N/Cu(110) at a coverage of 11.2 atoms/nm², recoil ejection of N from the surface, kick along the outward normal to the N atom, which has 4 N-Cu bonds to the surface and is outermost, 0.72 nm² cell at 0 K, one trajectory after a recoil of 6.331 eV | r²SCAN molecular dynamics | rise of the N (at 82.36 fs): 3.54 Å
a-InGaZnO (In:Ga:Zn = 3:2:1), In atom (neighbours O at 2.08, 2.10, 2.26, 2.30 and 2.61 Å; H at 1.83 Å; nearest metal In at 3.44 Å; 1.83 Å from the defect) at interstitial H (charge -1; as H on metal; nearest metals In at 1.8 Å, In at 1.9 Å, Zn at 3.0 Å, In at 3.2 Å and Ga at 3.2 Å) | LAK ΔSCF on r²SCAN geometries (remark: not checked against measurements; a learned potential made the glass; usually not the lowest form at this charge; includes a lasting rearrangement of the glass; without the cell's charged background, about 0.2 eV higher per unit of positive charge) | core-level In 3d binding-energy shift (relative to its element's mean in the defect-free film): 0.09 eV
SiClI3* dissociation to SiI3* + Cl* over the hexagonal MoSi2(10-11) surface with Si termination | harmonic transition-state theory on rev-vdW-DF2 (remark: this method missed its lab check on barriers; the surface itself rearranges; an adsorbate has partly split) | log10 of the backward rate constant in s⁻¹ (300 °C, per site at unit coverages): -6.9
gaseous BCl(NiPr2), name: chloro(diisopropylamido)boron | ωB97M-V//ωB97X-D3(BJ) (remark: not checked against measurements) | adiabatic ionization energy: 5.75 eV
cubic diamond (carbon), nitrogen-vacancy (NV) center (NC–VC), net spin 1 μB at charge 0 and 2 μB at charge -1 | DFT-r2SCAN (remark: may be a broken-symmetry spin state; such energies were too low in their lab check) | vertical emission energy if radiative (electron capture at charge 0): 2.14 eV | vertical photoionization energy (electron release from charge -1): 2.33 eV | vertical emission energy if radiative (hole capture at charge -1): 2.03 eV | vertical photoionization energy (hole release from charge 0): 2.22 eV
cubic iridium [Fm-3m, #225], Ru_Ir–O_Ir pair (with O off-center), 108-site supercell, 1.97 Å apart, on lattice sites 2.72 Å apart, sharing 2 host neighbours, O beside 2 Ir | DFT-r2SCAN | shortest O-Ir distance: 2.00 Å | displacement of O off the lattice site: 1.10 Å
(-111) surface of monoclinic HfO2, hydroxylated with 2.3 terminal and 2.3 bridging OH per nm², reaction O-H* + ZrBr4 → O-ZrBr3* + HBr (first ligand exchange), 1.31 nm² cell | RPBE//r²SCAN+rVV10 (remark: not checked against measurements) | reaction energy (from the separated reactants to the separated products, at the best site found): -0.11 eV
orthorhombic Sb2Se3 [Pnma], interstitial Cl | DFT-HSE06 (remark: a lower state may be missing; the guest may have taken a host atom's site; a further charge may be stable; this method missed its lab check) | highest stable charge: 3 e
wurtzite beryllium monoxide [P63mc, #186], gold at an interstitial site (Au_i) | DD-RSH-CAM (remark: the guest may have taken a host atom's site) | distance from the Au atom to its nearest neighbour, Be (charge -1): 2.05 Å
platinum thermal ALD on the Pt(111) surface by alternating Pt(CH3)2(CO)2 and CH3CH2OH pulses, doses: 10 Pa for 2 s then 100 Pa for 10 s, with 5 s purges | a mean-field microkinetic model on r²SCAN+rVV10//rev-vdW-DF2 (worse than guessing on published processes) (remark: this model missed its lab check; the model has no sink for the precursor's carbon, so any that stays limits growth; no growth of Pt, with solid C favoured; that may be false, as this functional puts deposition too far uphill) | net Pt growth per cycle (100 °C): 0.15 atoms/nm²
amorphous In-Ga-Zn oxide (In:Ga:Zn = 1:1:4), O vacancy holding one H (charge 0; as H on metal; the missing O was bonded to 1 Ga and 2 Zn; nearest metals Zn at 1.7 Å, Ga at 1.8 Å, Zn at 2.1 Å, Zn at 3.1 Å and Zn at 3.2 Å) | HSE06 on r²SCAN geometries (remark: not checked against measurements; a learned potential made the glass; it may ionize in a larger cell; this form is never the stable one in HSE06) | standard deviation of the whole ESR pattern from In, Ga and H hyperfine splittings: 113.9 mT | standard deviation of the whole ESR pattern from In, Ga and H hyperfine splittings (without the nucleus that adds most): 14.2 mT | participation ratio of the spin (as a share of a cell of about 160 atoms): 0.031
SiHBr(ads) → SiH(ads) + Br(ads) on the Mo(321) surface | r²SCAN+rVV10//rev-vdW-DF2 (remark: the same calculation in rev-vdW-DF2 missed its lab check; no saddle, as the path falls straight to the products) | energy of the proposed path's top above the adsorbed reactant: 0.14 eV
wurtzite CdS (P63mc) with Cl on 1.39% of the S sites (2.8×10²⁰ cm⁻³), periodic array of neutral dopants, at the undoped r2SCAN+rVV10 lattice, no spin-orbit coupling | TASK on r²SCAN geometries (remark: not checked against measurements) | band velocity relative to the undoped band's (corrected for the array's band folding, at the Fermi surface): 0.99 | spectral weight kept by the unfolded band (at the Fermi surface): 98 % | share of the band on Cl (at the Fermi surface): 0.6 % | share of the band on the replaced atom before doping (at the Fermi surface): 0.6 %
AlF3/α-AlF3(01-12) with one AlF3 unit added, reaction Al(CF3COO)3* → Al(CF3COO)3(g) at the added Al atom (originally bonded to 5 F), 1.92 nm² cell | r²SCAN+rVV10 (remark: not checked against measurements; a state may be metastable) | desorption energy of the etch product: 4.52 eV
tetragonal AlGaSb2 [P-4m2, #115], arsenic substituting for gallium (AsGa), an ordered alloy | DFT-HSE06 | distance from the As atom to its nearest neighbour, Sb (charge +2): 2.68 Å | displacement of the As atom from the lattice site (charge +2): 0.01 Å
SiH2Cl2* → SiHCl2* + H* on I-precovered, Si-terminated NbSi2(10-12) (5.2 I/nm²), 1.53 nm² cell | RPBE//rev-vdW-DF2 (remark: the layer rearranges into a higher form than its reference, and a lower one may exist; the barrier may be far too high, as the top wasn't joined to the reactant; no saddle, as the path falls straight to the products) | energy of the proposed path's top above the separately adsorbed products: 0.80 eV
tetragonal zirconium trialuminide [I4/mmm, #139], freestanding 5.38 nm thick membrane with (001) surface orientation, made, D023 structure, 37 atomic layers, both faces Al-terminated and cut 2.14 Å above the next Al/Zr layer, 300 K, current along [110] | PBEsol on rescaled r²SCAN geometries (remark: not checked against measurements) | ballistic conductance per width: 30.1 G₀/nm | ballistic conductance per cross-sectional area: 0.435 ×10¹⁵ S/m² | ratio to the bulk's ballistic conductance per area: 1.00 | ratio to the bulk's conductivity (at the same constant relaxation time): 0.937
solid Cr(tBu-amd)2(C4H6N3) (C4H6N3 has SMILES Cc1n[n-]c(C)n1), molecular crystal, space group C2/c, 2 formula units per primitive cell | rev-vdW-DF2 | density: 1.190 g/cm³ | lattice constant along the unique axis: 16.311 Å | lowest optical phonon wavenumber at Γ: 12 cm-1
SiO2 on Si(001) under 1.5% biaxial compression, Si atom (bonded to 3 Si at 2.34 to 2.40 Å; 3.5 Å from the defect's centre; 7.6 Å into the Si from the interface) at a Si vacancy (charge -2; 7.7 Å into the Si from the interface) in a stack | PBEsol ΔSCF on HSE06 geometries (remark: atoms' shifts narrowly missed their lab check; one small model of the interface; the frozen core made Si's shifts 12% too large in test molecules) | core-level Si 2p binding-energy shift (relative to the same atom without the defect): -0.90 eV | initial-state part of the Si 2p shift (relative to the same atom without the defect): -0.73 eV | final-state (screening) part of the Si 2p shift (relative to the same atom without the defect): -0.17 eV
amorphous SiO2 bearing F, in a rearranged configuration, one impact of a neutral 50 eV Ar atom, incident along the normal, aimed at a point 0.1 Å from the middle of the widest gap between the top atoms, on a line that passes 1.84 Å from F 0.5 Å below the top and 1.56 Å from O 1.2 Å below the top, slab at 0 K, depths below the host's highest atom, negative above it | r²SCAN molecular dynamics (remark: the total energy wasn't well conserved; one trajectory, not a mean; a learned potential made the glass) | gain in potential energy (at 539.3 fs): 13.09 eV
amorphous InZnO_x (In/Zn = 2/1), O atom (bonded to 3 In and 1 Zn; 3.48 Å from the defect) at interstitial H (charge -1; as a hydroxyl; nearest metals Zn at 2.4 Å, Zn at 2.6 Å, In at 2.7 Å, In at 2.8 Å and In at 2.8 Å) | DFT-r2SCAN (remark: such values missed their lab check; a learned potential made the glass; it may ionize in a larger cell; metals trap two of the electrons, and in HSE06 such forms are almost never as stable as charge +1) | quadrupole coupling C_Q of ¹⁷O: -1.38 MHz | field-gradient asymmetry η: 0.58
aqueous HF + H3O⁺ + Sn(OH)F2-OSn(OH)3 (SnO2 cluster model), intermediate of Sn-O bond cleavage, 3 further explicit waters, etchant at 1 mol/L, its parts already together, a path on which the metal first binds the new group; at this point: with the bond whole and a new group other than water on the metal | B3LYP-D4/C-PCM | Sn-O distance (bond to the leaving group): 2.121 Å
HfZrO4 [Pc], interstitial N, net spin 1 μB at charge +2 and 0 μB at charge +1, in a metastable form at charge +1 | DFT-HSE06 (remark: such values missed their lab check) | emission width at 0 K (electron capture at charge +2): 0.66 eV
magnesium aluminium oxide spinel, titanium at an interstitial site (Ti_i) | r²SCAN with HSE06 band edges (remark: a lower state may be missing; an unsure finite-size correction; such peaks were too low in GaN) | emission peak if radiative (hole capture at charge +2): 2.94 eV